DFT results

| Compound | Space group | System | Functional | Result | measured |
|---|---|---|---|---|---|
| InN | F-43m | - | r2SCAN+rVV10 | density 6.91 g/cm³; cohesive energy 3.86 eV/atom; states at Fermi level 0.002 per eV per atom | density = 6.97 g/cm³ (cubic, X-ray); InN (P63mc): cohesive energy = 3.86 eV per atom (heats of formation) |
| cubic ThScPt2 | Fm-3m, #225 | - | r²SCAN | density 13.03 g/cm³; energy above competing phases 217 meV/atom; cohesive energy 6.43 eV/atom; states at Fermi level 0.86 per eV per atom | - |
| trigonal Cr2Ru3Al | P-3m1, #164 | - | r²SCAN | density 9.10 g/cm³; energy above competing phases 58 meV/atom; cohesive energy 5.10 eV/atom; states at Fermi level 0.79 per eV per atom | - |
| tetragonal FeNiAs | P4/nmm, #129 | - | PBEsol | density 8.60 g/cm³; energy above competing phases 62 meV/atom; states at Fermi level 0.71 per eV per atom | - |
| hexagonal PrPtSi | P63/mmc, #194 | - | r²SCAN | density 9.23 g/cm³; states at Fermi level 0.72 per eV per atom | - |
| tetragonal CrCoIrPdPtZn3 | P4mm, #99 | - | r²SCAN | density 12.42 g/cm³; cohesive energy 4.02 eV/atom; states at Fermi level 0.351 per eV per atom | - |
| Ca2NiZn2P3 | P63/mmc | - | r²SCAN | density 4.08 g/cm³; energy above competing phases 31 meV/atom; cohesive energy 3.64 eV/atom; states at Fermi level 0.25 per eV per atom | - |
| tetragonal LiMgMnMoO4 | I-4m2, #119 | - | r2SCAN+U | density 5.06 g/cm³; energy above competing phases 15 meV/atom | - |
| monoclinic WSbO5 | Pc, #7 | - | r2SCAN+rVV10 | density 7.31 g/cm³; energy above competing phases 22 meV/atom; cohesive energy 5.62 eV/atom | - |
| orthorhombic CuPd2F6 | Pbca, #61 | - | r²SCAN | density 5.99 g/cm³; energy above competing phases 9 meV/atom; cohesive energy 3.47 eV/atom | - |
| orthorhombic ZnIn2GeN4 | Pna21, #33 | - | r²SCAN | density 6.59 g/cm³; energy above competing phases 34 meV/atom; cohesive energy 3.85 eV/atom | - |
| FeCoP | P-62m | - | r²SCAN | density 7.50 g/cm³; energy above competing phases 15 meV/atom; cohesive energy 4.68 eV/atom; states at Fermi level 0.46 per eV per atom | - |
| TiPtCu2 | P21/m | - | r²SCAN | density 11.28 g/cm³; cohesive energy 5.03 eV/atom; states at Fermi level 0.454 per eV per atom | - |
| Nd3Mn3Fe8B4 | P6/mmm | - | r²SCAN | density 7.49 g/cm³; energy above competing phases 69 meV/atom; states at Fermi level 0.61 per eV per atom | - |
| tetragonal Ba2CuSe3 | P4/nmm, #129 | - | r²SCAN | density 5.40 g/cm³; energy above competing phases 9 meV/atom; cohesive energy 4.25 eV/atom; states at Fermi level 0.27 per eV per atom | - |
| hexagonal ordered Sn0.25Si0.75 | P63/mmc, #194 | - | r²SCAN | density 3.59 g/cm³; energy above competing phases 152 meV/atom; cohesive energy 4.16 eV/atom; states at Fermi level 0.08 per eV per atom | - |
| LiSc4AlO8 | F-43m | no spin | r2SCAN+U | density 3.53 g/cm³ | - |
| tetragonal Na2HgO2 | I4/mmm, #139 | - | r²SCAN | density 6.06 g/cm³; energy above competing phases -143 meV/atom; cohesive energy 2.87 eV/atom | - |
| monoclinic MgSb5 | C2/m, #12 | - | r2SCAN+rVV10 | density 5.53 g/cm³; energy above competing phases 82 meV/atom; cohesive energy 2.69 eV/atom; states at Fermi level 0.07 per eV per atom | - |
| Sr2IrSiSe6 | P-1 | - | r²SCAN | density 5.44 g/cm³; energy above competing phases 60 meV/atom; cohesive energy 4.25 eV/atom | - |
| triclinic BaV2Sb2 | P-1, #2 | - | r²SCAN | density 5.92 g/cm³; energy above competing phases 70 meV/atom; cohesive energy 3.89 eV/atom; states at Fermi level 0.41 per eV per atom | - |
| monoclinic FeTe2 | C2/m, #12 | - | r2SCAN+rVV10 | density 7.13 g/cm³; energy above competing phases 70 meV/atom; cohesive energy 3.34 eV/atom; states at Fermi level 0.60 per eV per atom | FeTe2 (Pnnm): cohesive energy = 3.02 eV per atom (atomization enthalpy at 298 K, from formation enthalpy); FeTe2 (frohbergite, Pnnm): density = 8.067 g/cm³ (calculated from X-ray cell) |
| monoclinic MgRu3Sb3 | Pm, #6 | - | r2SCAN+rVV10 | density 9.18 g/cm³; energy above competing phases 91 meV/atom; cohesive energy 4.51 eV/atom; states at Fermi level 0.29 per eV per atom | - |
| monoclinic Pd2AuGaO5 | P2/m, #10 | - | r²SCAN | density 8.69 g/cm³; energy above competing phases 83 meV/atom; cohesive energy 4.00 eV/atom; states at Fermi level 0.18 per eV per atom | - |
| Ti2RuO7 | P42/mnm | - | r2SCAN+rVV10 | density 4.60 g/cm³; energy above competing phases 105 meV/atom; cohesive energy 5.95 eV/atom | - |
| monoclinic Cu2SnPS4F | P21, #4 | - | r2SCAN+rVV10 | density 4.21 g/cm³; energy above competing phases 48 meV/atom; cohesive energy 3.86 eV/atom | - |
| triclinic Ni3Mo2N4 | P-1, #2 | - | r²SCAN | density 8.13 g/cm³; energy above competing phases 62 meV/atom; cohesive energy 5.16 eV/atom; states at Fermi level 0.22 per eV per atom | - |
| monoclinic CrF3 | P21/c, #14 | - | r2SCAN+U | density 3.81 g/cm³; energy above competing phases -206 meV/atom | CrF3 (rhombohedral, R-3c): density = 3.8 g/cm³ |
| hexagonal Y2PdAs2 | P63/mmc, #194 | - | r²SCAN | density 6.53 g/cm³; energy above competing phases 24 meV/atom; cohesive energy 5.10 eV/atom; states at Fermi level 0.25 per eV per atom | - |
| tetragonal Fe2AlSn | P4/nmm, #129 | - | r²SCAN | density 6.53 g/cm³; energy above competing phases 76 meV/atom; cohesive energy 4.14 eV/atom; states at Fermi level 0.44 per eV per atom | - |
| cubic NiPtF6 | Fm-3m, #225 | - | r²SCAN | density 5.11 g/cm³; energy above competing phases 96 meV/atom; cohesive energy 3.69 eV/atom | NiPtF6 (LiSbF6 type, R-3): density = 6.35 g/cm³ (powder) |
| Y2AgIn2 | C2/m | - | r²SCAN | density 6.71 g/cm³; energy above competing phases 33 meV/atom; cohesive energy 3.70 eV/atom; states at Fermi level 0.58 per eV per atom | - |